DFT (PBEsol) predicts that zinc-blende-type AlN alloyed with Cr at a cation fraction of 41.7% (stress-free, one quasi-random Al28Cr20N48 cell) (remark: not checked against measurements; an electronic state is unsure) has a unit-cell dimension a of 4.383 Å.

ωB97M-V//ωB97X-D3(BJ) predicts that the gas-phase reaction of NiCl₂ with H₂ giving the oxidative-addition product NiH₂Cl₂ (remark: this method missed its lab check on transition metals' reaction enthalpies; a species has a lower, rearranged form; a species is a high-lying quintet, not what would really form) has a 298 K reaction enthalpy of 404.9 kJ/mol, a Gibbs free energy of reaction at 100 °C and 1 bar of 431.0 kJ/mol, a Gibbs free energy of reaction at 200 °C and 1 bar of 437.7 kJ/mol, a Gibbs free energy of reaction at 300 °C and 1 bar of 444.2 kJ/mol and a Gibbs free energy of reaction at 400 °C and 1 bar of 450.5 kJ/mol.